Computed values

compound; space group; theory; result
Dy₃Tl₅ intermetallic; Cmcm; DFT-r2SCAN; N(EF) 0.48 per eV per atom
LaRuPdGe2; I-4m2; DFT-r2SCAN; "volume-normalised absorption cross-section of a small spherical particle in water over 400–700 nm 17 μm²/μm³; volume-normalised absorption cross-section of a small spherical particle in water over 700–1350 nm 6.5 μm²/μm³"
iron niobium selenide FeNb₃Se₆; P6₃22; DFT-r2SCAN; "minimum iron–selenium bond distance d_min 2.56 Å; minimum niobium–selenium bond distance d_min 2.60 Å"
Ba8In3Ga2; Cmmm; DFT-r2SCAN; "plasma frequency ωp 1.56 eV; rms Fermi velocity ⟨v_F²⟩^(1/2) 2.30 ×10⁵ m/s; bulk resistivity × electron mean free path 49.6 ×10⁻¹⁶ Ω m²; lowest Drude plasma frequency 1.54 eV; highest plasma frequency ωp in any direction 1.62 eV; best-axis ρλ 44.2 ×10⁻¹⁶ Ω m²"
LaY5Ag6; Cmmm; DFT-r2SCAN; "volume-normalised absorption cross-section of a small spherical particle in water over 400–700 nm 30 μm²/μm³; volume-normalised absorption cross-section of a small spherical particle in water over 700–1350 nm 7.7 μm²/μm³"
LaCuPuS4; P-1; DFT-r2SCAN; "Pu spin moment magnitude (with SOC) 4.55 μB; total spin moment M_spin with spin–orbit coupling (SOC) 4.84 μB per formula unit"
silver chromium disulfide (AgCrS₂); R3m; DFT-r2SCAN; "Ag 4d PDOS per atom integrated over occupied states 9.8; occupied Ag 4d band centre relative to the VBM -3.48 eV; Cr 3d PDOS per atom integrated over occupied states 4.7; occupied Cr 3d band centre relative to the VBM -2.14 eV; S 3p PDOS per atom integrated over occupied states 4.8; occupied S 3p band centre relative to the VBM -3.17 eV"
Rb₆I₂BrCl₂; C2/m; r2SCAN+rVV10; calculated band-gap energy 0.0 eV